First-principles data

DFT-r2SCAN predicts that an additional S atom in a-Ti35Al15N50 (in one cell, at the most stable site, with nearby atoms Al 2.33, Ti 2.46, Ti 2.50, Ti 2.55, Ti 2.57, Ti 2.69 Å away) (remark: a most stable site has a host atom moved to another place, and a lower one may have been missed; a learned potential made the glass) has a vibrational frequency of S in the fixed host (lowest of three modes) of 265 cm⁻¹, a vibrational frequency of S in the fixed host (middle of three modes) of 323 cm⁻¹ and a vibrational frequency of S in the fixed host (highest of three modes) of 328 cm⁻¹.
PBE0-D3(BJ)//ωB97X-D3(BJ) gives the abstraction WF6(g) + GeH3(g) → WF5(g) + GeH3F(g) (remark: the same calculation in ωB97M-V missed its lab check on activation energies; strong spin-orbit coupling is left out) an activation enthalpy at 298 K (from separated reactants, doublet path) of -4.5 kJ/mol.